DFT results

Compound & System & Method & Bader charge of the reacting Co atom at the transition state [e] & Bader charge of the reacting S atom at the transition state [e] & Bader charge of the reacting H atom at the transition state [e] \\
\hline
H-covered Co(0001) (1 ML, fcc sites) & reaction BuSH → SBu* + H* (by S-H scission; BuSH = butanethiol), 0.84 nm² periodic slab model & r2SCAN+rVV10 & 0.31 & -0.24 & 0.00 \\